First-principles data

Q: What does optB86b-vdW give for Pb3 S2 Se4 Sn3 in P-3m1?
A: The theoretical energy band gap is 0.00 eV.

Task: estimate the SOGGA result for Al1 C2 Sb1 Zr4 in P-6m2.
Answer: DOS near EF (about ±0.2 eV) 0.377 states/eV per atom